r²SCAN predicts that SrAcTl2 (Amm2) has a logarithmic average phonon frequency ω_log in r2SCAN of 5.9 meV, a clean-limit London penetration depth (r2SCAN) of 92 nm, a ξ_0 (clean limit, r2SCAN) of 586 nm and a r2SCAN-calculated λ × mean-squared phonon energy of 27 meV². r²SCAN predicts that tetragonal YC2 (I4/mmm) has a logarithmic average phonon frequency ω_log in r2SCAN of 24.7 meV, a clean-limit London penetration depth (r2SCAN) of 35 nm, a ξ_0 (clean limit, r2SCAN) of 285 nm, a r2SCAN superconducting gap anisotropy on the Fermi surface of 22 % and a r2SCAN-calculated λ × mean-squared phonon energy of 1181 meV². r²SCAN predicts that tetragonal Ge3 Pd1 Sr1 (I4mm, no. 107) has a logarithmic average phonon frequency ω_log in r2SCAN of 13.2 meV, a clean-limit London penetration depth (r2SCAN) of 46 nm, a ξ_0 (clean limit, r2SCAN) of 611 nm, a r2SCAN superconducting gap anisotropy on the Fermi surface of 33 % and a r2SCAN-calculated λ × mean-squared phonon energy of 128 meV². r²SCAN predicts that tetragonal Sn3 Sr1 (P4mm, no. 99) has a logarithmic average phonon frequency ω_log in r2SCAN of 6.7 meV, a clean-limit London penetration depth (r2SCAN) of 79 nm, a ξ_0 (clean limit, r2SCAN) of 214 nm, a r2SCAN superconducting gap anisotropy on the Fermi surface of 60 % and a r2SCAN-calculated λ × mean-squared phonon energy of 55 meV².